Calculated properties

Al2 Ga3 In2 P7 [#160]
functional: DFT (PBEsol)
polycrystalline transverse sound velocity: 3.316 km/s
Debye temperature ΘD from the average sound velocity: 394.1 K

Sc2CuGa [P4/mmm]
functional: PET-OMAD-S (machine-learned potential)
remark: without LO-TO splitting
highest phonon wavenumber at q = 0 (without LO–TO splitting): 260 cm-1

Al2 Fe1 Ir2 Pd1 Ti2 [#115], (001)-plane biaxial strain: +2%
functional: DFT (PBEsol)
density of states N(E) averaged over approximately EF ± 0.2 eV: 0.530 states/eV per atom
spin polarisation of the electronic states near the Fermi level: 41.45 %
largest local magnetic moment (spin contribution): 0.710 Bohr magnetons
strain-induced change in total energy: 3.316 meV atom⁻¹
⟨σ∥⟩ (tension positive): 0.998 GPa

Ge1 O3 Zn1 [#2], same cell size and shape as ZnTiO₃
functional: r2SCAN meta-GGA
computed Eg (direct): 2.633 eV

Ag1 Ca2 Y1 [#99]
functional: TPSS
formation enthalpy: -0.09 eV/atom

Al4 Ga2 N5 P1 [#156]
functional: revTPSS
formation enthalpy: -0.85 eV/atom

Mg2SeTe [R-3m]
functional: PET-MAD-S 1.6+D3(BJ) (machine-learned potential)
B0: 57 GPa

S3 Se3 Sn1 Zr2 [#156]
functional: HSE06+D3(BJ)
remark: without LO-TO splitting
highest phonon wavenumber at q = 0 (without LO–TO splitting): 351 cm-1

BaWSe4 [I41/amd], +2% biaxial strain in the (001) plane
functional: DD-RSH-CAM
computed band-gap energy: 2.36 eV

P4 V1 [#12]
functional: PET-OMat-S (machine-learned potential)
remark: without LO-TO splitting
highest phonon wavenumber at q = 0 (without LO–TO splitting): 452 cm-1

ordered HgSe₀.₅Te₀.₅ [#160], (11-20)-plane biaxial strain: +1.5%
functional: Stillinger-Weber (force field)
lowest optical phonon frequency at Γ (imaginary shown as negative): 27.71 cm-1

Ba3 O9 Sc4 [#146], same cell size and shape as Ba₃Lu₄O₉
functional: r²SCAN+D3(BJ)-ATM
mean high-frequency relative permittivity: 4.239
direction-averaged n(0): 2.059
birefringence (ne − no): 0.056

Si2Ge3C [Imm2]
functional: DFT-LDA
lowest optical phonon frequency at Γ (imaginary shown as negative): 99.67 cm-1

Mg1 O1 [#225], (110)-plane biaxial strain: +2.4%
functional: HSE06 hybrid DFT
computed Eg (direct): 6.059 eV
experiment: unstrained Mg1 O1 (Fm-3m): band gap = 7.7 eV (direct, optical)

Al2 B4 N3 P3 [#21]
functional: r2SCAN meta-GGA
average electron effective mass: 0.23 m₀

Ti4Nb3MoN4 [I4mm]
functional: HSEsol
remark: doubtful: the cell and its end members may not have kept one structure
TiMoN–TiNbN mixing energy (P4/nmm endmembers as reference): 80.67 meV atom⁻¹

Cd1 Hg1 Se3 Te1 Zn2 [#1]
functional: WC
remark: doubtful: it includes the strain energy of another functional's geometry
formation enthalpy: -0.47 eV/atom

As1 Rh1 Te1 [#31]
functional: LAK
density of states N(E) averaged over approximately EF ± 0.2 eV: 0.077 states/eV per atom

Ca1 Pt3 Sr1 Zn1 [#160], pressure: 15 GPa
functional: rMS-RPBEl
density of states N(E) averaged over approximately EF ± 0.2 eV: 0.252 states/eV per atom

AlSb [F-43m], +1.5% shear strain between [110] and [001]
functional: optB88-vdW
strain-induced change in total energy: 0.806 meV atom⁻¹
τ_shear: 0.569 GPa

Bi1 O4 Y1 [#15]
functional: r²SCAN+rVV10
formation enthalpy: -2.28 eV/atom

Ni1 Ru2 Y3 [#123]
functional: DFT (PBEsol)
atomic volume: 18.8 Å3/atom

C1 In1 Li1 [#216]
functional: PBEsol+D3(BJ)
atomic volume: 12.4 Å3/atom

ordered PbS₀.₄Se₀.₆ [#166]
functional: DFT-LDA
Hill-averaged shear modulus GH: 35.68 GPa
E_VRH: 89.65 GPa
stiffness matrix element C11: 106.7 GPa
stiffness matrix element C12: 30.59 GPa
stiffness matrix element C13: 47.00 GPa